First-principles data

Within r2SCAN ΔSCF on r2SCAN+rVV10 geometries, a surface Hf atom (bonded to 6 O, and to Cl of the adsorbate; 1.6 Å below the adsorbate-free surface's top heavy atom; one of 2 alike) beside intact adsorbed SOCl2 on hydroxylated monoclinic HfO2(-111), with 2.3 terminal OH and 2.3 bridging OH per nm² (coverage 0.76 per nm²) (remark: its lab check passed, but had no case like this; partly dissociated, with a bond stretched by over 18%; at best metastable, as a reacted form is lower; less sure for a transition metal in a compound) is found to have a ΔEB(Hf 4f7/2) relative to the substrate line of 0.19 eV, a Hf 4f7/2 initial-state shift vs. the substrate line of 0.12 eV and a screening component of the substrate-referenced hafnium 4f7/2 binding-energy shift of 0.07 eV.